zinc-blende CdTe (space group F-43m), Mo substituting for Cd, 1 in 16 by vdW-DF-C09 (remark: doubtful: a missing or small moment may come from starting with too little spin, or none) → calculated largest spacing between adjacent energy levels near the Fermi level 0.935 eV, calculated E_gap (HOMO-LUMO) 0.000 eV; vs experimental value: undoped CdTe (sphalerite, F-43m): band gap = 1.5 eV (at Γ)
Cu2Ag (space group I4/mmm), (110) surface plane, 3.8 Å slab by mBEEF → electron work function 4.6 eV
VBaS2O8 (space group R-3), neutral missing S atom, supercell size: 36 atoms, reference: pure elements by r²SCAN+D3(BJ) → E_f 1.9 eV
ZnSrAsF (space group P4/nmm), (100) surface plane, 6.1 Å slab by SevenNet-l3i5 (machine-learned potential) → surface energy σ 0.6 J/m2
AlZnCu4 (space group C2/m) by MACE-MPA-0 (machine-learned potential) (remark: without LO-TO splitting) → highest-frequency Γ mode without LO–TO splitting 289 1/cm
Cd3ZnSe3Te (space group R3m), neutral Se-on-Te antisite, 32-atom cell, from the pure elements by DFT-PBEsol → E_f -0.5 eV
AlFe2Si (space group P4/mmm) by DFT-HSE06 → density of electronic states g(E) within roughly 0.4 eV on either side of the Fermi level 0.302 states/eV per atom
IrBa2O6 (space group Fm-3m), (110) surface plane, 11.4 Å slab by DFT-HSE06 → electron work function 5.4 eV